Computed values

crystal	symmetry	system	method	result	measured
trigonal Bi2Mg2Ca	P-3m1	under an applied pressure of 0.5 GPa	DFT (LDA)	theoretical direct gap Eg,dir 0.481 eV	-
rhombohedral Ir3CoSb4Te4	R3	(0001) plane strained biaxially by -1.2%	DFT-HSE06	theoretical direct gap Eg,dir 1.368 eV; elastic strain energy 5.287 meV per atom; average in-plane stress (tensile positive) -3.366 GPa	-
tetragonal HgSrF4	P4/mmm	-	DFT-HSE06	theoretical direct gap Eg,dir 4.319 eV; median ħω of optical transitions 14.45 eV	-
monoclinic PtSrAs2O8	C2/m	at the lattice parameters of BaPtAs2O8	GW (G0W0@r2SCAN)	theoretical direct gap Eg,dir 3.851 eV	-
tetragonal Ga2InSb3	I-4m2	under an applied pressure of 3 GPa	r2SCANh	theoretical direct gap Eg,dir 0.908 eV	-
triclinic In3AlP2AsSb	P1	-1% uniaxial strain parallel to [010]	DFT-r2SCAN	theoretical direct gap Eg,dir 0.924 eV	-
wurtzite BeTe	-	(11-20) plane strained biaxially by +0.75%	DFT-HSE06	theoretical direct gap Eg,dir 3.541 eV; elastic strain energy 1.063 meV per atom; average in-plane stress (tensile positive) 1.047 GPa	unstrained BeTe (F-43m): smallest direct gap 4.1 eV (298 K)
monoclinic RbSiH2	C2	(100) plane strained biaxially by -1%	MS0	theoretical direct gap Eg,dir 2.791 eV	-